Simulation summary

Compound & Symmetry & System & Theory & Remark & Result \\
\hline
bare Si(100), with buckled dimers (p(2×2)) & - & reaction H2O → OH* + H* (dissociative adsorption), 1.18 nm² cell & r²SCAN+rVV10 & not checked against measurements & adsorption energy before reaction (negative if bound) -0.95 eV; reaction energy (from the separated reactants to the product, at the best site found) -2.73 eV \\
CdTe (F-43m) with In on 6.25% of the Cd sites (9.0×10²⁰ cm⁻³) & - & periodic array of neutral dopants, at the undoped r2SCAN+rVV10 lattice, no spin-orbit coupling & TASK on r²SCAN geometries & not checked against measurements; its carriers are neither clearly free nor bound & magnetic moment per dopant 0.98 μB; magnetic moment on In 0.17 μB; magnetic moment on In's neighbors 0.38 μB \\
monoclinic (P21/c) HfO2 with Sc on 6.25% of the cation sites and V on 6.25% of the cation sites & - & stress-free, one quasi-random Hf28Sc2V2O64 cell & DFT (LDA) & - & mean static permittivity (at fixed strain) 20.7; lowest principal static permittivity (at fixed strain) 15.3; middle principal static permittivity (at fixed strain) 22.5; highest principal static permittivity (at fixed strain) 24.3 \\
H-precovered InN(0001), reaction site excepted & - & reaction H2O(g) + C2H5* → OH* + C2H6(g) (exchange with a surface group; the molecule's H atom bonds to the surface group's C atom, and the rest of the molecule stays on the surface) at a surface In atom, 0.75 ML H coverage, H on an adjacent In, 1.30 nm² surface cell & rev-vdW-DF2//r²SCAN+rVV10 & not checked against measurements & adsorption energy before reaction (negative if bound) -0.96 eV; reaction energy (from the separated reactants to the separated products) -0.79 eV; reaction energy (from the separated reactants to the adsorbed products, before desorption) -1.03 eV; desorption energy of the gaseous product 0.24 eV \\
RuHCl$_{3}$/RuAl(110) with mixed Al/Ru termination & - & - & r²SCAN+rVV10//rev-vdW-DF2 & the same calculation in rev-vdW-DF2 missed its lab check; the slab's lower magnetic state isn't used & formation energy (against Ru(s), HCl(g) and H2(g)) -3.44 eV \\
amorphous multicomponent oxide with In, Ga and Zn cations in a mole ratio of 1:1:2 & - & Ga atom (with a share of the trapped electrons; neighbours O at 1.92, 1.94 and 1.95 Å; nearest metal Zn at 2.51 Å; 1.69 Å from the defect) at an O vacancy holding one H (charge -1; as H on metal; the missing O was bonded to 1 Ga and 2 Zn; nearest metals Zn at 1.6 Å, Ga at 1.7 Å, Zn at 2.1 Å, Zn at 3.2 Å and Ga at 3.3 Å) & LAK ΔSCF on r²SCAN geometries & not checked against measurements; a learned potential made the glass; it may ionize in a larger cell; metals trap two of the electrons, and in HSE06 such forms are almost never as stable as charge +1; without the cell's charged background, about 0.2 eV higher per unit of positive charge & core-level Ga 2p binding-energy shift (relative to its element's mean in the defect-free film) -0.84 eV \\
clean Cu(111) & - & Cl atom (in Cl2MoO; bonded to Mo, and to Cu of the surface; one of 2 alike) of the adsorbed product of the step MoO2Cl2 → MoOCl2* + O*, 1.14 nm⁻² coverage & RPBE ΔSCF on r²SCAN+rVV10 geometries & its lab check passed, but had no case like this; not fully relaxed in its magnetic state; the product may have lower forms & core-level Cl 2p3/2 binding energy (from the Fermi level, calibrated to one measured line) 198.82 eV \\
β-Si$_{3}$N$_{4}$(0001) (NH$_{2}$: 6.0 nm⁻², NH: 6.0 nm⁻²) & - & etch step (*N)2(*NH)Si(CH3) + HF(g) + H2O(g) → (*N)2SiF(CH3)···*NH2 + H2O(g) (HF adding across the Si-N back bond (to *NH), with H2O as the proton's relay), cell area 1.50 nm² & transition-state theory on r²SCAN+rVV10 & this method missed its lab check on barriers; a proton is already shared or passed in the adsorbed state; the products lie above the transition state & log10 of the rate constant of crossing the barrier in s⁻¹ (from the adsorbed state, 25 °C) -11.6; log10 of the rate constant of crossing the barrier in s⁻¹ (from the adsorbed state, 250 °C) -1.6; log10 of the rate constant of crossing the barrier in s⁻¹ (from the adsorbed state, 600 °C) 3.6 \\
bimolecular gas-phase exchange TiH$_{3}$I + SiH$_{4}$ → TiH$_{4}$ + SiH$_{3}$I & - & - & ωB97X-D3(BJ) & - & Ti-H distance (new bond in the first product) 1.69 Å; Ti-H Mayer bond order (new bond in the first product) 0.97; Hirshfeld charge on the Ti in the first product 0.57 e; Si-I distance (new bond in the second product) 2.42 Å; Si-I Mayer bond order (new bond in the second product) 1.14; Hirshfeld charge on the Si in the second product 0.28 e \\
zinc-blende indium(III) phosphide & F$\bar{4}$3m & As incorporated on the In sublattice (As$_\text{In}$), defect charge +1, spin magnetic moment 1 μ$_{B}$ & PBEsol (partly with r²SCAN force constants) + T-matrix & not checked against measurements; the defect's scattering is probably a little low; a charged defect's resonance can depend on the cell's size; leaves out scattering by the defect's spin or reorientation; from a small supercell, whose images affect the defect strongly & lowest resonant phonon-scattering frequency (sharp or broad, from the scattering phase shifts) 2.7 THz \\
nitrided SiO$_{2}$ film on the polar 4H-SiC surfaces & - & Si atom (bonded to 3 O at 1.59 to 1.65 Å and 1 N at 1.72 Å; 3.5 Å from the defect's centre; 1.7 Å into the amorphous SiO2 from the interface at the Si face (0001) of 4H-SiC) at interstitial H (charge +1; 1.4 Å into the amorphous SiO2 from the interface at the Si face (0001) of 4H-SiC) in a stack & PBEsol ΔSCF on HSE06 geometries & atoms' shifts narrowly missed their lab check; one small model of the interface; the frozen core made Si's shifts 12% too large in test molecules & core-level Si 2p binding-energy shift (relative to the same atom without the defect) 0.45 eV; initial-state part of the Si 2p shift (relative to the same atom without the defect) 0.48 eV; final-state (screening) part of the Si 2p shift (relative to the same atom without the defect) -0.03 eV \\
clean GaP(110) surface & - & reaction Bi (adatom) + P (top layer) → Bi (top layer) + P (adatom) (incorporation of an adatom), 1.25 nm² supercell & rev-vdW-DF2//r²SCAN+rVV10 & not checked against measurements & incorporation energy (negative if favourable) 0.75 eV \\
YAG (yttrium aluminum garnet) & Ia$\bar{3}$d & Ir incorporated on the Y sublattice (Ir$_\text{Y}$) & DFT-r2SCAN & the spin is unsure & unpaired electrons (charge +3) 1; unpaired electrons (charge +2) 0.0; unpaired electrons (charge +1) 1; unpaired electrons (charge -1) 1; unpaired electrons (charge -2) 0.0; local moment on the Ir atom (charge +3, in its PAW sphere) 0.42 μB \\
a free-standing (110) film of 10 cation layers cut from rock salt (Fm-3m) ZnO & - & 2×2 cell, with 3 H2O taken up on each face per 51 Å² cell & one-shot HSE06 on r²SCAN+rVV10 orbitals and geometries & not checked against measurements; sensitive to the arrangement of H; the k-mesh can miss a band edge & electron affinity (from the bulk band edge, mean of both faces) 2.75 eV \\
2×1-reconstructed clean Si(001) surface at +3.0% biaxial in-plane strain & - & reaction In (second layer) + Si (top layer) → In (top layer) + Si (second layer) (direct exchange between the top two layers; the two bonded atoms swap places directly, with no adatom or vacancy to help), 2.51 nm² supercell & r²SCAN+rVV10 & not checked against measurements; a bare dimer is flat rather than buckled in some state; on this stretched face a flat dimer may be lower & reaction energy -0.73 eV \\
inward diffusion of N at the stepped Ir(211) surface & - & the most weakly bound atom of an adsorbed layer of 5.5 N atoms/nm² (4 per cell), with the others left on the surface, from its most stable site up to 2.15 Å deep to that 2.15 to 4.3 Å deep & BEEF-vdW + harmonic transition-state theory on rescaled rev-vdW-DF2 geometries and vibrations & not checked against measurements & log10 of the rate constant in s⁻¹ (200 °C) -12.3; log10 of the rate constant in s⁻¹ (300 °C) -7.9; log10 of the rate constant in s⁻¹ (400 °C) -4.8 \\
InGaZnO$_{4}$ (IGZO) & P2/m & Zn-on-Ga antisite defect adjacent to W incorporated on the In sublattice (Zn$_\text{Ga}$–W$_\text{In}$), ordered cation arrangement, at the In site with 6 O nearest neighbours, mean distance 2.19 Å, net magnetization 0 μB in charge state +2 and 1 μB in charge state +1 & DFT-r2SCAN & such energies were too low in their lab check & vertical photoionization energy (electron release from charge +1) 1.15 eV; vertical emission energy if radiative (hole capture at charge +1) 0.64 eV \\
4H-silicon carbide & - & Pt incorporated on the Si sublattice (Pt$_\text{Si}$), 4H polytype, charge -2, spin 1, on the hexagonal site of Si, about C3v symmetry, nucleus: Pt with 4 C at 2.09 to 2.13 Å, part of the defect and with the most spin & PBEsol on HSE06 geometries & the ground state is unsure; a mean over unlike nuclei or directions & net spin on the atom (in its Voronoi cell) 0.636 electrons \\
α-quartz SiO2(0001) with 9.7 F per nm² & - & etch step (*O)SiF3 + *Si-F → *O-*Si + SiF4(g) (SiF4 leaving, with a neighbour's F; once the site has reacted with 1 HF), 1.44 nm² cell & rev-vdW-DF2//r²SCAN+rVV10 & not checked against measurements; the atom is taken from another neighbour than the equation's & reaction energy (to the separated products, at the best site found) 1.93 eV \\
aqueous acid–base equilibrium [Ba(C$_{2}$H$_{6}$O$_{7}$P$_{2}$)(H$_{2}$O)$_{7}$] ⇌ [Ba(C$_{2}$H$_{5}$O$_{7}$P$_{2}$)(H$_{2}$O)$_{6}$]⁻ + H⁺ + H$_{2}$O & - & ligand, in any protonation state: 1-hydroxyethane-1,1-diphosphonate & LC-ωPBE-D3(BJ)/SMD//B3LYP-D4 with no outer waters and a literature proton hydration energy & the same calculation in ωB97M-V/SMD missed its lab check; the method's mean absolute error on like measurements is 4.1 log units & pKa at 25 °C 9.4 \\
SiH$_{3}$N(CH$_{3}$)$_{2}$(ads) → SiH$_{2}$N(CH$_{3}$)$_{2}$(ads) + H(ads) over Si-precovered (14.4 per nm²) Ru/Si-terminated RuSi(110) of the CsCl type & - & supercell area of 0.97 nm² & rev-vdW-DF2 & the surface itself rearranges & Si-H distance in the transition state (breaking bond) 1.70 Å; magnitude of the transition state's imaginary frequency (rigid slab) 163 cm-1; net Bader charge on the adsorbate in the transition state -0.18 e; zero-point correction to the forward barrier -0.10 eV \\
HfZrO4 & Pc & Y on Hf's site next to interstitial H, polar orthorhombic phase, Hf and Zr in alternate (001) planes, charge +1, spin 1/2, about C1 symmetry, nucleus: Zr with 7 O at 2.06 to 2.24 Å, 2.16 Å from the atom with the most spin & PBEsol on HSE06 geometries & the isotropic part is numerically unsure by about 3 MHz; the isotropic part lacks core polarization & isotropic ⁹¹Zr hyperfine coupling a 9.17 MHz \\
amorphous indium gallium oxide (2:1 In:Ga) with one O replaced by Cl & - & average over sites & DFT-r2SCAN & a learned potential made the glass; not checked against measurements; only 4 of 8 sites gave a value; the sites that gave a value needn't be typical; some of the neutral vacancies are shallow in r2SCAN, and may ionise in a larger cell & Fermi level, counted upwards from the conduction band minimum, at which the ion takes two electrons and parts into a neutral O vacancy and a distant ion (charge +1) 0.91 eV \\
zinc-blende aluminum arsenide & F$\bar{4}$3m & As vacancy adjacent to C incorporated on the As sublattice (V$_\text{As}$–C$_\text{As}$), charge +2, atom: C with 4 Al at 1.95 to 2.05 Å, part of the defect & DFT-r2SCAN & - & Bader charge of C (ground state) -2.79 e \\